Relaxed structures from a DFT study of W at the coincidence interface of Cu(111) with Si-terminated 3C-SiC(111)

They can include metastable forms and reference structures, such as a clean host or a free molecule. Learned potentials proposed many of the starting structures, and made any amorphous part.

A periodic cell (C36Cu90Si36W), relaxed in r2SCAN with the first 31 atoms held:
163
Lattice="8.8487 2.1895 0 -6.3205 6.5684 0 0 0 24.6907" pbc="T T T"
Si -6.311 6.565 21.035
Si -2.102 2.193 21.056
Si 0.854 2.906 21.062
Si 3.801 3.646 21.059
Si -4.214 4.379 21.062
Si -1.255 5.106 21.078
Si 1.691 5.828 21.056
Si -3.354 7.295 21.056
Si -0.404 8.031 21.062
C 4.23 1.941 21.624
C 2.111 4.128 21.624
C 5.064 4.869 21.624
C 1.278 1.195 21.674
C 7.186 2.686 21.674
C -0.829 3.401 21.689
C -2.945 5.589 21.689
C 0.008 6.327 21.689
C 2.941 7.057 21.674
Cu 1.317 2.078 23.549
Cu -1.25 2.238 23.498
Cu 6.401 2.279 23.549
Cu -0.014 4.308 23.487
Cu -2.566 4.429 23.487
Cu -3.741 6.535 23.498
Cu 1.226 6.544 23.498
Cu -6.311 6.565 23.499
Cu -1.185 6.579 23.487
Cu 3.686 6.581 23.549
Cu 3.895 2.175 23.578
Cu 2.481 4.3 23.578
Cu 5.029 4.463 23.578
Cu -0.005 1.457 0.897
Cu 2.56 1.465 0.907
Cu 5.103 1.462 0.902
Cu 1.261 3.624 0.899
Cu -1.276 3.657 0.872
Cu 3.805 3.653 0.917
Cu 6.323 3.668 0.906
Cu 0.022 5.819 0.873
Cu 2.531 5.821 0.902
Cu -5.041 5.862 0.892
Cu -2.499 5.861 0.875
Cu 5.058 5.873 0.895
Cu 1.289 8.019 0.899
Cu 0.009 2.927 2.948
Cu -3.773 5.138 2.947
Cu -1.244 5.122 2.943
Cu 2.551 7.302 2.95
Cu 1.285 0.743 2.958
Cu -2.513 2.94 2.954
Cu 2.552 2.927 2.967
Cu 5.082 2.929 2.97
Cu 7.602 2.927 2.958
Cu 1.284 5.11 2.956
Cu 3.82 5.126 2.96
Cu -2.494 7.311 2.961
Cu 0.031 7.301 2.957
Cu -1.246 2.206 5.004
Cu 1.29 2.204 5.003
Cu 3.828 2.208 5.028
Cu 6.35 2.198 5.022
Cu -2.512 4.408 5.005
Cu 0.024 4.392 5.008
Cu 2.57 4.392 5.003
Cu 5.085 4.399 5.02
Cu -6.296 6.572 4.996
Cu -3.761 6.594 5.017
Cu -1.232 6.584 5.03
Cu 1.293 6.57 5.019
Cu 3.819 6.587 5.012
Cu 0.025 1.461 7.032
Cu 2.569 1.489 7.079
Cu 5.099 1.484 7.103
Cu -1.256 3.682 7.06
Cu 1.321 3.67 7.052
Cu 3.843 3.671 7.099
Cu 6.347 3.67 7.075
Cu 0.036 5.844 7.094
Cu 2.57 5.843 7.077
Cu -5.024 5.857 7.055
Cu -2.499 5.875 7.09
Cu 5.077 5.869 7.079
Cu 1.295 8.024 7.061
Cu 1.335 0.74 9.111
Cu -2.551 2.946 9.146
W 0.036 2.927 9.144
Cu 7.598 2.899 9.102
Cu -3.755 5.141 9.138
Cu 2.581 7.323 9.108
Cu 2.61 2.958 9.18
Cu 5.103 2.952 9.192
Cu 1.31 5.149 9.17
Cu 3.814 5.137 9.177
Cu -1.263 5.156 9.175
Cu 0.04 7.304 9.158
Cu -2.47 7.351 9.166
Cu 0.025 0.044 11.124
Cu -1.342 2.179 11.187
Cu 6.339 2.163 11.238
Cu 1.352 6.583 11.211
Cu 3.872 6.639 11.213
Cu -3.75 6.658 11.186
Cu 1.29 2.233 11.25
Cu -2.506 4.435 11.273
Cu -0.006 4.424 11.274
Cu 2.561 4.428 11.348
Cu -1.216 6.6 11.295
Cu 3.81 2.227 11.364
Cu 5.063 4.408 11.37
Si 2.941 0.736 13.446
Si 6.744 4.346 13.444
Si -1.253 5.109 13.432
Si 2.531 8.735 13.444
Si 0.84 2.929 13.492
Si 3.795 3.647 13.473
Si -4.176 4.369 13.454
Si 1.699 5.836 13.455
Si -0.422 7.996 13.471
C 1.255 1.214 14.108
C 4.215 1.938 14.115
C 7.166 2.649 14.117
C -0.849 3.398 14.105
C 2.111 4.134 14.125
C 5.067 4.855 14.12
C -2.936 5.603 14.112
C 0.013 6.309 14.133
C 2.974 7.041 14.108
Si 1.263 1.213 16.006
Si 4.218 1.94 16.016
Si 7.167 2.66 16.005
Si -0.841 3.399 16.007
Si 2.114 4.133 16.024
Si 5.064 4.856 16.015
Si -2.94 5.596 16.005
Si 0.009 6.317 16.017
Si 2.963 7.046 16.002
C -0.421 1.696 16.629
C 2.531 2.425 16.636
C 5.485 3.154 16.638
C -2.524 3.891 16.635
C 0.425 4.612 16.643
C 3.38 5.347 16.64
C -4.627 6.079 16.628
C -1.676 6.807 16.643
C 1.277 7.531 16.635
Si -0.416 1.698 18.523
Si 2.536 2.425 18.533
Si 5.486 3.158 18.533
Si -2.522 3.891 18.535
Si 0.427 4.613 18.539
Si 3.377 5.347 18.534
Si -4.627 6.078 18.522
Si -1.675 6.808 18.538
Si 1.274 7.535 18.524
C 3.8 3.643 19.147
C -6.312 6.564 19.144
C -2.095 2.188 19.152
C 0.847 2.906 19.155
C -4.211 4.38 19.154
C -1.257 5.104 19.171
C 1.689 5.836 19.154
C -3.364 7.288 19.154
C -0.405 8.024 19.156

A slab (C36Cu90Si36W, net moment 6.5 μB), relaxed in r2SCAN with the first 31 atoms held:
163
Lattice="8.8487 2.1895 0 -6.3205 6.5684 0 0 0 35.41" pbc="T T F"
Si -2.102 2.193 14.074
Si 0.854 2.906 14.081
Si 3.801 3.646 14.077
Si -4.214 4.379 14.081
Si -1.255 5.105 14.096
Si 1.691 5.828 14.074
Si -6.311 6.565 14.053
Si -3.354 7.295 14.074
Si -0.404 8.031 14.081
C 4.23 1.941 14.643
C 2.111 4.127 14.643
C 5.064 4.869 14.643
C 1.278 1.195 14.693
C 7.186 2.686 14.693
C -0.829 3.401 14.708
C -2.944 5.589 14.708
C 0.008 6.327 14.708
C 2.941 7.057 14.693
Cu -1.25 2.238 16.516
Cu -0.014 4.308 16.505
Cu -2.566 4.429 16.505
Cu -3.741 6.535 16.516
Cu 1.226 6.544 16.516
Cu -6.311 6.565 16.517
Cu -1.185 6.579 16.505
Cu 1.317 2.078 16.568
Cu 3.895 2.175 16.596
Cu 6.401 2.278 16.568
Cu 2.481 4.3 16.596
Cu 5.029 4.463 16.596
Cu 3.686 6.581 16.568
Si -2.099 2.188 6.505
Si 0.852 2.918 6.506
Si 3.802 3.646 6.503
Si -4.202 4.375 6.506
Si -1.255 5.106 6.501
Si 1.694 5.834 6.505
Si -6.311 6.566 6.502
Si -3.359 7.295 6.505
Si -0.413 8.024 6.505
C 1.274 1.214 7.109
C 4.223 1.943 7.118
C 7.172 2.673 7.109
C -0.834 3.404 7.114
C 2.116 4.132 7.118
C 5.066 4.863 7.118
C -2.939 5.593 7.114
C 0.009 6.321 7.114
C 2.959 7.052 7.109
Si 1.274 1.214 9.018
Si 4.224 1.943 9.024
Si 7.172 2.673 9.018
Si -0.834 3.403 9.023
Si 2.116 4.132 9.024
Si 5.065 4.863 9.024
Si -2.939 5.593 9.023
Si 0.009 6.321 9.023
Si 2.959 7.051 9.018
C -0.412 1.699 9.636
C 2.537 2.428 9.643
C 5.489 3.16 9.643
C -2.519 3.891 9.647
C 0.429 4.618 9.647
C 3.379 5.351 9.643
C -4.626 6.079 9.636
C -1.674 6.808 9.647
C 1.274 7.539 9.636
Si -0.412 1.701 11.539
Si 2.538 2.428 11.547
Si 5.488 3.161 11.547
Si 3.378 5.349 11.547
Si -4.625 6.078 11.539
Si 1.272 7.538 11.538
Si -2.52 3.892 11.553
Si 0.429 4.616 11.553
Si -1.673 6.809 11.553
C -2.092 2.188 12.164
C 0.85 2.909 12.166
C 3.801 3.646 12.157
C -4.21 4.381 12.166
C -1.255 5.106 12.182
C 1.69 5.839 12.164
C -6.311 6.565 12.155
C -3.363 7.289 12.164
C -0.405 8.027 12.166
Cu -0.008 1.449 18.612
Cu 2.555 1.458 18.621
Cu 5.097 1.455 18.613
Cu -1.279 3.649 18.585
Cu 1.256 3.618 18.613
Cu 3.8 3.645 18.63
Cu 6.32 3.66 18.621
Cu 0.017 5.813 18.586
Cu 2.528 5.813 18.618
Cu -5.046 5.854 18.609
Cu -2.505 5.854 18.588
Cu 5.054 5.864 18.611
Cu 1.286 8.012 18.614
Cu 1.269 0.726 20.68
Cu -2.524 2.917 20.675
Cu -0.004 2.908 20.67
Cu 2.532 2.911 20.688
Cu 5.066 2.908 20.689
Cu 7.59 2.908 20.682
Cu -3.787 5.116 20.668
Cu -1.257 5.102 20.66
Cu 1.267 5.094 20.673
Cu 3.803 5.107 20.682
Cu -2.511 7.292 20.676
Cu 0.016 7.286 20.675
Cu 2.537 7.285 20.676
Cu -1.265 2.18 22.74
Cu 1.26 2.178 22.743
Cu 3.795 2.179 22.745
Cu 6.326 2.176 22.745
Cu -2.53 4.375 22.728
Cu -0.001 4.365 22.735
Cu 2.534 4.371 22.734
Cu 5.063 4.371 22.739
Cu -3.789 6.563 22.739
Cu -1.258 6.556 22.74
Cu 1.267 6.551 22.738
Cu 3.798 6.562 22.737
Cu 2.53 8.741 22.736
Cu -0.007 1.443 24.81
Cu 5.056 1.449 24.811
Cu 2.527 1.452 24.808
Cu -1.27 3.647 24.807
Cu 1.272 3.64 24.81
Cu 3.801 3.64 24.803
Cu 6.32 3.638 24.808
Cu -5.056 5.829 24.798
Cu -2.532 5.838 24.803
Cu 0.001 5.826 24.808
Cu 2.532 5.829 24.797
Cu 5.056 5.832 24.797
Cu 1.261 8.007 24.805
Cu 1.291 0.699 26.88
Cu -2.566 2.891 26.879
Cu 2.562 2.914 26.887
Cu 5.064 2.901 26.871
Cu 7.57 2.872 26.884
Cu -3.791 5.088 26.856
Cu -1.289 5.123 26.884
Cu 1.268 5.133 26.88
Cu 3.782 5.099 26.857
Cu -2.531 7.297 26.87
Cu -0.011 7.279 26.87
Cu 2.536 7.293 26.856
W -0.005 2.909 26.985
Cu 3.807 2.169 28.934
Cu 6.304 2.166 28.933
Cu -2.536 4.369 28.92
Cu 2.535 4.371 28.922
Cu 5.035 4.359 28.917
Cu -3.778 6.542 28.916
Cu -1.267 6.573 28.933
Cu 1.267 6.577 28.917
Cu 3.792 6.555 28.901
Cu 2.528 8.735 28.919
Cu -1.292 2.162 29.027
Cu 1.286 2.16 29.025
Cu 0.003 4.397 29.024

A slab (C36Cu91Si36W, net moment 8.5 μB), relaxed in r2SCAN with the first 31 atoms held:
164
Lattice="8.8487 2.1895 0 -6.3205 6.5684 0 0 0 35.41" pbc="T T F"
Si -2.102 2.193 14.074
Si 0.854 2.906 14.081
Si 3.801 3.646 14.077
Si -4.214 4.379 14.081
Si -1.255 5.105 14.096
Si 1.691 5.828 14.074
Si -6.311 6.565 14.053
Si -3.354 7.295 14.074
Si -0.404 8.031 14.081
C 4.23 1.941 14.643
C 2.111 4.127 14.643
C 5.064 4.869 14.643
C 1.278 1.195 14.693
C 7.186 2.686 14.693
C -0.829 3.401 14.708
C -2.944 5.589 14.708
C 0.008 6.327 14.708
C 2.941 7.057 14.693
Cu -1.25 2.238 16.516
Cu -0.014 4.308 16.505
Cu -2.566 4.429 16.505
Cu -3.741 6.535 16.516
Cu 1.226 6.544 16.516
Cu -6.311 6.565 16.517
Cu -1.185 6.579 16.505
Cu 1.317 2.078 16.568
Cu 3.895 2.175 16.596
Cu 6.401 2.278 16.568
Cu 2.481 4.3 16.596
Cu 5.029 4.463 16.596
Cu 3.686 6.581 16.568
W 2.117 4.131 4.754
Si 2.958 0.734 6.494
Si -2.098 2.184 6.5
Si 0.864 2.93 6.501
Si 3.783 3.651 6.504
Si -1.248 5.103 6.493
Si 1.698 5.816 6.501
Si -6.315 6.566 6.497
Si 4.639 6.559 6.494
Si -0.411 8.026 6.5
C 1.27 1.215 7.102
C 4.224 1.946 7.108
C 7.172 2.673 7.113
C -0.832 3.401 7.106
C 5.064 4.859 7.108
C -2.94 5.592 7.092
C 0.012 6.322 7.106
C 2.955 7.051 7.102
C 2.115 4.132 7.222
Si 1.274 1.215 9.014
Si 4.222 1.944 9.021
Si 7.172 2.673 9.019
Si -0.833 3.404 9.019
Si 5.063 4.863 9.021
Si -2.94 5.593 9.011
Si 0.01 6.319 9.019
Si 2.958 7.049 9.014
Si 2.115 4.132 9.064
C -0.412 1.7 9.636
C 5.488 3.16 9.641
C -2.519 3.891 9.638
C -4.626 6.079 9.629
C -1.675 6.807 9.638
C 1.274 7.538 9.636
C 2.538 2.422 9.656
C 0.423 4.619 9.66
C 3.383 5.354 9.655
Si -0.411 1.701 11.537
Si 5.487 3.161 11.546
Si -2.521 3.893 11.549
Si -4.624 6.078 11.535
Si -1.674 6.808 11.549
Si 1.272 7.537 11.537
Si 2.539 2.424 11.552
Si 0.425 4.617 11.558
Si 3.381 5.351 11.552
C -2.092 2.189 12.162
C 0.85 2.909 12.169
C 3.801 3.646 12.16
C -4.207 4.383 12.168
C -1.258 5.106 12.184
C 1.69 5.839 12.167
C -6.311 6.565 12.153
C -3.362 7.286 12.166
C -0.406 8.026 12.165
Cu -0.008 1.45 18.612
Cu 2.555 1.457 18.62
Cu 5.098 1.454 18.613
Cu -1.278 3.648 18.587
Cu 1.256 3.617 18.613
Cu 3.802 3.644 18.629
Cu 6.32 3.659 18.621
Cu 0.018 5.812 18.586
Cu 2.531 5.817 18.621
Cu -5.043 5.852 18.612
Cu -2.505 5.853 18.586
Cu 5.051 5.862 18.614
Cu 1.288 8.011 18.612
Cu 1.27 0.724 20.68
Cu -2.525 2.917 20.675
Cu -0.004 2.907 20.672
Cu 2.533 2.909 20.686
Cu 5.068 2.908 20.688
Cu 7.592 2.908 20.681
Cu -3.783 5.111 20.673
Cu -1.257 5.101 20.66
Cu 1.268 5.093 20.674
Cu 3.801 5.103 20.688
Cu -2.513 7.291 20.674
Cu 0.017 7.282 20.672
Cu 2.539 7.289 20.681
Cu -1.264 2.176 22.739
Cu 1.263 2.176 22.741
Cu 3.796 2.176 22.74
Cu 6.327 2.173 22.741
Cu -2.524 4.369 22.735
Cu -0.001 4.364 22.735
Cu 2.53 4.366 22.74
Cu 5.061 4.367 22.74
Cu -3.786 6.558 22.739
Cu -1.258 6.554 22.735
Cu 1.269 6.552 22.739
Cu 3.798 6.559 22.741
Cu 2.532 8.744 22.744
Cu -0.002 1.448 24.804
Cu 2.527 1.448 24.803
Cu 5.057 1.447 24.805
Cu -1.266 3.637 24.802
Cu 1.263 3.637 24.804
Cu 3.792 3.637 24.803
Cu 6.32 3.635 24.804
Cu -5.055 5.828 24.805
Cu -2.527 5.827 24.803
Cu 0.001 5.825 24.804
Cu 2.529 5.827 24.805
Cu 5.056 5.827 24.804
Cu 1.264 8.014 24.806
Cu 1.259 0.712 26.86
Cu -2.532 2.9 26.861
Cu -0.005 2.901 26.86
Cu 2.525 2.9 26.861
Cu 5.052 2.9 26.861
Cu 7.579 2.899 26.861
Cu -3.794 5.09 26.86
Cu -1.268 5.089 26.861
Cu 1.261 5.089 26.862
Cu 3.789 5.089 26.861
Cu -2.532 7.278 26.861
Cu -0.004 7.277 26.862
Cu 2.527 7.279 26.861
Cu -1.268 2.168 28.902
Cu 1.26 2.17 28.902
Cu 3.788 2.168 28.903
Cu 6.316 2.167 28.903
Cu -2.532 4.358 28.903
Cu -0.003 4.359 28.903
Cu 2.525 4.359 28.904
Cu 5.053 4.357 28.904
Cu -3.797 6.548 28.901
Cu -1.268 6.547 28.904
Cu 1.261 6.548 28.904
Cu 3.79 6.547 28.903
Cu 2.523 8.737 28.902

A slab (C36Cu90Si36W, net moment 7.5 μB), relaxed in r2SCAN with the first 31 atoms held:
163
Lattice="8.8487 2.1895 0 -6.3205 6.5684 0 0 0 35.41" pbc="T T F"
Si -2.102 2.193 14.074
Si 0.854 2.906 14.081
Si 3.801 3.646 14.077
Si -4.214 4.379 14.081
Si -1.255 5.105 14.096
Si 1.691 5.828 14.074
Si -6.311 6.565 14.053
Si -3.354 7.295 14.074
Si -0.404 8.031 14.081
C 4.23 1.941 14.643
C 2.111 4.127 14.643
C 5.064 4.869 14.643
C 1.278 1.195 14.693
C 7.186 2.686 14.693
C -0.829 3.401 14.708
C -2.944 5.589 14.708
C 0.008 6.327 14.708
C 2.941 7.057 14.693
Cu -1.25 2.238 16.516
Cu -0.014 4.308 16.505
Cu -2.566 4.429 16.505
Cu -3.741 6.535 16.516
Cu 1.226 6.544 16.516
Cu -6.311 6.565 16.517
Cu -1.185 6.579 16.505
Cu 1.317 2.078 16.568
Cu 3.895 2.175 16.596
Cu 6.401 2.278 16.568
Cu 2.481 4.3 16.596
Cu 5.029 4.463 16.596
Cu 3.686 6.581 16.568
Si -2.099 2.188 6.505
Si 0.851 2.918 6.506
Si 3.801 3.646 6.504
Si -4.202 4.375 6.506
Si -1.255 5.105 6.501
Si 1.694 5.833 6.506
Si -6.311 6.565 6.502
Si -3.36 7.295 6.506
Si -0.414 8.023 6.506
C 1.274 1.213 7.11
C 4.223 1.943 7.118
C 7.172 2.673 7.11
C -0.834 3.403 7.114
C 2.116 4.132 7.118
C 5.065 4.862 7.118
C -2.939 5.592 7.114
C 0.009 6.321 7.114
C 2.959 7.051 7.109
Si 1.274 1.213 9.018
Si 4.224 1.943 9.024
Si 7.172 2.673 9.018
Si -0.835 3.403 9.023
Si 2.116 4.132 9.024
Si 5.065 4.863 9.024
Si -2.939 5.593 9.023
Si 0.009 6.32 9.023
Si 2.959 7.051 9.018
C -0.412 1.699 9.637
C 2.537 2.427 9.643
C 5.489 3.159 9.643
C -2.519 3.891 9.647
C 0.429 4.618 9.647
C 3.379 5.35 9.643
C -4.627 6.079 9.636
C -1.675 6.807 9.647
C 1.274 7.538 9.636
Si -0.412 1.7 11.539
Si 2.538 2.428 11.547
Si 5.488 3.161 11.547
Si 3.378 5.349 11.547
Si -4.625 6.078 11.538
Si 1.272 7.538 11.538
Si -2.521 3.892 11.553
Si 0.429 4.616 11.553
Si -1.673 6.808 11.553
C -2.092 2.188 12.164
C 0.85 2.909 12.166
C 3.801 3.646 12.157
C -4.21 4.381 12.166
C -1.255 5.106 12.182
C 1.69 5.839 12.164
C -6.311 6.565 12.155
C -3.363 7.289 12.164
C -0.405 8.026 12.166
Cu -0.007 1.45 18.613
Cu 2.555 1.458 18.621
Cu 5.097 1.454 18.613
Cu -1.278 3.648 18.587
Cu 1.258 3.618 18.611
Cu 3.803 3.644 18.629
Cu 6.321 3.657 18.619
Cu 0.018 5.813 18.587
Cu 2.531 5.817 18.622
Cu -5.044 5.852 18.614
Cu -2.507 5.853 18.584
Cu 5.051 5.862 18.614
Cu 1.288 8.011 18.614
Cu 1.271 0.724 20.681
Cu -2.524 2.913 20.671
Cu 0 2.91 20.668
Cu 2.533 2.91 20.687
Cu 5.068 2.908 20.688
Cu 7.593 2.908 20.683
Cu -3.784 5.111 20.675
Cu -1.261 5.103 20.656
Cu 1.268 5.095 20.676
Cu 3.8 5.104 20.689
Cu -2.513 7.291 20.674
Cu 0.017 7.283 20.673
Cu 2.539 7.29 20.686
Cu -1.256 2.18 22.734
Cu 1.263 2.179 22.739
Cu 3.797 2.176 22.738
Cu 6.332 2.175 22.741
Cu -2.525 4.362 22.731
Cu -0.006 4.37 22.731
Cu 2.529 4.37 22.741
Cu 5.064 4.368 22.738
Cu -3.786 6.554 22.739
Cu -1.257 6.553 22.733
Cu 1.27 6.554 22.747
Cu 3.798 6.559 22.749
Cu 2.535 8.744 22.752
Cu 0.004 1.449 24.814
Cu 2.525 1.444 24.789
Cu 5.065 1.444 24.79
Cu -1.264 3.637 24.807
Cu 1.253 3.643 24.794
Cu 3.792 3.643 24.788
Cu 6.333 3.642 24.795
Cu -5.052 5.824 24.819
Cu -2.524 5.814 24.794
Cu 0 5.828 24.813
Cu 2.528 5.828 24.819
Cu 5.057 5.823 24.812
Cu 1.27 8.016 24.82
Cu 2.523 2.909 26.835
Cu 5.065 2.904 26.835
Cu -2.53 7.273 26.835
Cu 1.265 0.718 26.878
Cu -2.525 2.903 26.874
Cu -0.003 2.905 26.874
Cu 7.588 2.903 26.874
Cu -3.79 5.087 26.874
Cu -1.264 5.089 26.874
Cu 1.261 5.095 26.875
Cu 3.796 5.088 26.88
Cu -0.004 7.28 26.88
Cu 2.531 7.282 26.885
Cu -1.279 2.174 28.923
W 3.794 2.174 28.901
Cu 0.009 4.347 28.923
Cu -2.516 4.375 28.923
Cu -3.785 6.517 28.948
Cu 3.784 6.534 28.926
Cu -6.298 6.553 28.926
Cu 1.254 6.572 28.926
Cu 1.238 2.159 28.954
Cu 6.35 2.195 28.952
Cu 2.496 4.377 28.951
Cu 5.06 4.392 28.955
Cu -1.238 6.536 28.954

A slab (C36Cu91Si36W, net moment 0.8 μB), relaxed in r2SCAN with the first 31 atoms held:
164
Lattice="8.8487 2.1895 0 -6.3205 6.5684 0 0 0 35.41" pbc="T T F"
Si -2.102 2.193 14.074
Si 0.854 2.906 14.081
Si 3.801 3.646 14.077
Si -4.214 4.379 14.081
Si -1.255 5.105 14.096
Si 1.691 5.828 14.074
Si -6.311 6.565 14.053
Si -3.354 7.295 14.074
Si -0.404 8.031 14.081
C 4.23 1.941 14.643
C 2.111 4.127 14.643
C 5.064 4.869 14.643
C 1.278 1.195 14.693
C 7.186 2.686 14.693
C -0.829 3.401 14.708
C -2.944 5.589 14.708
C 0.008 6.327 14.708
C 2.941 7.057 14.693
Cu -1.25 2.238 16.516
Cu -0.014 4.308 16.505
Cu -2.566 4.429 16.505
Cu -3.741 6.535 16.516
Cu 1.226 6.544 16.516
Cu -6.311 6.565 16.517
Cu -1.185 6.579 16.505
Cu 1.317 2.078 16.568
Cu 3.895 2.175 16.596
Cu 6.401 2.278 16.568
Cu 2.481 4.3 16.596
Cu 5.029 4.463 16.596
Cu 3.686 6.581 16.568
W 2.1 4.113 4.755
Si 2.956 0.754 6.489
Si -2.099 2.185 6.511
Si 0.858 2.921 6.5
Si 3.779 3.65 6.499
Si -1.228 5.098 6.485
Si 1.699 5.809 6.497
Si -6.313 6.562 6.502
Si 4.638 6.559 6.486
Si -0.413 8.023 6.513
C 1.267 1.21 7.111
C 4.227 1.95 7.115
C 7.172 2.671 7.113
C -0.833 3.396 7.116
C 5.061 4.86 7.105
C -2.933 5.598 7.066
C 0.017 6.322 7.112
C 2.955 7.046 7.1
C 2.111 4.126 7.22
Si 1.273 1.212 9.017
Si 4.223 1.945 9.024
Si 7.172 2.673 9.021
Si -0.834 3.402 9.023
Si 5.061 4.863 9.019
Si -2.937 5.594 8.998
Si 0.012 6.319 9.022
Si 2.959 7.048 9.013
Si 2.114 4.129 9.062
C -0.412 1.699 9.64
C 5.488 3.162 9.643
C -2.521 3.893 9.635
C -4.623 6.076 9.626
C -1.675 6.807 9.637
C 1.275 7.538 9.638
C 2.537 2.42 9.657
C 0.423 4.619 9.662
C 3.381 5.353 9.655
Si -0.411 1.701 11.539
Si 5.487 3.162 11.547
Si -2.522 3.894 11.547
Si -4.623 6.076 11.533
Si -1.674 6.808 11.548
Si 1.273 7.537 11.538
Si 2.539 2.424 11.553
Si 0.425 4.617 11.559
Si 3.38 5.351 11.552
C -2.092 2.19 12.163
C 0.849 2.909 12.171
C 3.801 3.646 12.16
C -4.208 4.382 12.168
C -1.258 5.106 12.183
C 1.69 5.839 12.167
C -6.31 6.564 12.154
C -3.362 7.286 12.166
C -0.406 8.026 12.165
Cu -0.008 1.45 18.612
Cu 2.555 1.457 18.62
Cu 5.098 1.454 18.613
Cu -1.278 3.649 18.587
Cu 1.257 3.617 18.613
Cu 3.802 3.644 18.629
Cu 6.32 3.659 18.621
Cu 0.018 5.813 18.587
Cu 2.531 5.817 18.621
Cu -5.043 5.852 18.612
Cu -2.505 5.853 18.586
Cu 5.051 5.863 18.614
Cu 1.288 8.011 18.612
Cu 1.27 0.724 20.68
Cu -2.525 2.917 20.675
Cu -0.004 2.907 20.672
Cu 2.533 2.909 20.686
Cu 5.068 2.909 20.688
Cu 7.592 2.908 20.681
Cu -3.783 5.112 20.673
Cu -1.257 5.101 20.66
Cu 1.268 5.093 20.674
Cu 3.801 5.103 20.688
Cu -2.513 7.291 20.674
Cu 0.017 7.282 20.672
Cu 2.539 7.289 20.681
Cu -1.264 2.177 22.739
Cu 1.263 2.177 22.741
Cu 3.796 2.176 22.74
Cu 6.327 2.173 22.741
Cu -2.524 4.37 22.735
Cu 0 4.365 22.735
Cu 2.53 4.367 22.74
Cu 5.061 4.367 22.74
Cu -3.786 6.558 22.739
Cu -1.257 6.555 22.735
Cu 1.269 6.552 22.739
Cu 3.798 6.559 22.741
Cu 2.532 8.744 22.744
Cu -0.002 1.448 24.804
Cu 2.527 1.449 24.803
Cu 5.057 1.447 24.805
Cu -1.265 3.637 24.802
Cu 1.263 3.638 24.804
Cu 3.792 3.637 24.803
Cu 6.32 3.636 24.804
Cu -5.055 5.828 24.805
Cu -2.527 5.828 24.803
Cu 0.001 5.826 24.804
Cu 2.529 5.827 24.805
Cu 5.056 5.827 24.804
Cu 1.264 8.014 24.806
Cu 1.259 0.713 26.86
Cu -2.532 2.9 26.861
Cu -0.005 2.901 26.86
Cu 2.525 2.9 26.861
Cu 5.052 2.9 26.862
Cu 7.579 2.899 26.861
Cu -3.794 5.09 26.86
Cu -1.268 5.089 26.861
Cu 1.262 5.09 26.862
Cu 3.789 5.09 26.862
Cu -2.532 7.279 26.861
Cu -0.004 7.278 26.862
Cu 2.527 7.28 26.861
Cu -1.268 2.168 28.902
Cu 1.26 2.17 28.902
Cu 3.788 2.169 28.903
Cu 6.316 2.168 28.904
Cu -2.532 4.358 28.903
Cu -0.003 4.359 28.904
Cu 2.525 4.359 28.904
Cu 5.053 4.358 28.904
Cu -3.797 6.548 28.901
Cu -1.268 6.548 28.904
Cu 1.261 6.548 28.904
Cu 3.789 6.548 28.903
Cu 2.524 8.738 28.902
